Simulation summary

MACE-MPA-0 (machine-learned potential) run on Zr4FeNiBi2 (Pm) finished: lowest optical phonon at the zone centre (negative if imaginary) = 58.19 cm⁻¹